crystal, symmetry, system, method, remark, base-10 logarithm of the number of vacancies per host atom needed to bind half of the fluorine atoms at 100 °C, base-10 logarithm of the number of vacancies per host atom needed to bind half of the fluorine atoms at 400 °C, base-10 logarithm of the number of vacancies per host atom needed to bind half of the fluorine atoms at 800 °C
niobium mononitride (NbN), "P-6m2, hexagonal", F at a vacancy trap on the Nb sublattice, r2SCAN, not checked against measurements, -38.1, -21.6, -13.9
ruthenium oxide (RuO2), "P42/mnm, tetragonal", F at a vacancy trap on the Ru sublattice, r2SCAN, "not checked against measurements; run without spin, though r2SCAN would give the crystal moments", -29.2, -16.1, -10.0
diniobium nitride (Nb2N), "P-31m, trigonal", "F at a vacancy trap on the N sublattice, the lowest of the inequivalent N sites", RPBE on rescaled r2SCAN geometries, not checked against measurements, -14.3, -8.3, -5.4